Computed values

a polycrystalline fcc Au interconnect line with a 1 nm nonconducting liner, trench twice as deep as wide, 295 K, diffuse walls, no grain boundaries; PBEsol + a Boltzmann-Landauer line model (remark: not checked against measurements; some of the line model's inputs missed their lab checks); unit-length resistance of the line at a trench width of 12 nm: 351 Ω/μm